DFT results

| compound | space group | system | method | result |
|---|---|---|---|---|
| CuPN₂ | #122 | (001) in-plane biaxial strain of +2.4%, no out-of-plane cell relaxation | PBEsol | onset of the high-absorption region (α ≥ 10/μm) 2.925 eV; optical reflectance for 589 nm light 23.67 %; refractive index at 589 nm 2.895; k (589 nm) 0.033; refractive index at 193 nm 2.479; k (193 nm) 0.877 |
| Gd₆CoTe₂ | #189 | uniaxial strain ε = -1% along [0001] | MACE-MPA-0 (machine-learned potential) | strain-induced change in total energy 0.612 meV atom⁻¹; σ (uniaxial, tension positive) -0.729 GPa |
| AuAgPd₆In₄ | #156 | - | mBEEF | volume 16.9 Å³ per atom |
| MgSiO3 post-perovskite | Cmcm | +1.2% uniaxial strain along [100] | r2SCAN | effective mass of electrons 0.39 m0 |
| Ga₇P₅Sb₂ | #160 | under biaxial strain of -0.75% in the (101̄0) plane | SevenNet-l3i5 (machine-learned potential) | strain-induced change in total energy 0.954 meV atom⁻¹; direction-averaged in-plane stress σip (positive for tension) -0.883 GPa |
| PtNi₈ | #139 | non-spin-polarized | N12 | near-Fermi-level density of states (DOS, window half-width ≈ 0.4 eV) 2.269 states/eV per atom; relative energy E_rel (FM-initialized state taken as zero) 37.25 meV per Ni atom |
| ZnGa2S2TeSe | P1 | +1.6% uniaxial strain along [001] | SCAN | calculated band gap 1.88 eV |
| Y2Ni3MnGe4 | P-4m2 | - | MS-PBEl | calculated band gap 0.00 eV |
| GdPd₂Si₂ | #139 | uniaxial strain ε = -4.5% along [001] | PBEsol | average lateral strain 2.110 % |
| VSi₃C₄ | #160 | - | PBEsol | ΔEf -0.08 eV per atom |
| W3VMn8 | P3m1 | -1.2% biaxial strain in the (0001) plane | r2SCAN | near-Fermi-level density of states (DOS, window half-width ≈ 0.4 eV) 1.277 states/eV per atom; strain-induced change in total energy 5.779 meV atom⁻¹; direction-averaged in-plane stress σip (positive for tension) -6.362 GPa |
| Ru₃Ir₂PdNi₆ | #25 | fixed Fe₃Ir₂PdNi₆ cell | GAM | near-Fermi-level density of states (DOS, window half-width ≈ 0.4 eV) 1.569 states/eV per atom |